compound & system & method & atoms-in-molecules (AIM) charge of the reacting Ru atom at the transition state [e] & atoms-in-molecules (AIM) charge of the reacting C atom at the transition state [e] & atoms-in-molecules (AIM) charge of the reacting H atom at the transition state [e] \\
\hline
clean Ru(0001) & reaction RuCp2 → C10H9Ru* + H* (by C-H scission; RuCp2 = bis(cyclopentadienyl)ruthenium), 1.01 nm² supercell & r2SCAN+rVV10 & 0.09 & -0.27 & -0.04 \\